DFT results

compound  symmetry  case  method  remark  result
calcium disilicide  I4/mmm, no. 139  -  PBE  -  density of states N(E) averaged over approximately EF ± 0.2 eV 0.345 states/eV per atom; Fermi velocity averaged over the Fermi surface 9.800 10⁵ m/s
Ba3Mo2O7  I4/mmm, no. 139  under biaxial strain of -2% in the (110) plane  PBEsol  -  theoretical energy band gap 0.00 eV
Ga3Al3P4As2  Pmm2, no. 25  -1% [010] uniaxial strain  PBEsol  -  volume 21.2 Å3/atom
ordered Sb2Se1.5Te1.5  Pmn21, no. 31  under biaxial strain of +1% in the (010) plane  LDA  doubtful: the gap is so narrow that the bands may be inverted  electron band mass 0.16 m₀
Ti3V2CN4  R3m  +1.8% shear strain between [0001] and [1-100]  GFN1-xTB (tight binding)  -  E(ε) − E(0) 0.906 meV/atom; shear stress τ 1.890 GPa
TaTiWMo  Pmmn, no. 59  -3% [100] uniaxial strain  r2SCAN  -  volume 16.2 Å3/atom
Fe6PtAu  P4/mmm, no. 123  -  PBEsol  -  density of states N(E) averaged over approximately EF ± 0.2 eV 0.996 states/eV per atom; spin polarisation near the Fermi level -59.65 %; Voigt–Reuss–Hill shear modulus 66.90 GPa; Young's modulus (Voigt–Reuss–Hill average) 179.9 GPa; elastic stiffness c11 236.7 GPa; elastic stiffness c12 165.0 GPa
Ga2AlInO6  R3  -  PBE  -  formation energy from the elements -2.01 eV atom⁻¹
Al2B3N4P  Cm  -  LDA  doubtful: it includes the strain energy of another functional's geometry  formation energy from the elements -1.15 eV atom⁻¹
In4Te5O  Cm, no. 8  -  PBE+D3(BJ)  -  electron band mass 0.15 m₀
Fe2CoNi  Pmma  +3% biaxial strain in the (010) plane  PBEsol  doubtful  density of states N(E) averaged over approximately EF ± 0.4 eV 1.098 states/eV per atom; spin polarisation near the Fermi level -39.00 %
rhombohedral elemental antimony  R-3m, no. 166  ε_biax = +1% in the (0001) plane, all other strains zero  PBEsol  -  E(ε) − E(0) 2.317 meV/atom; mean in-plane stress (negative in compression) 1.257 GPa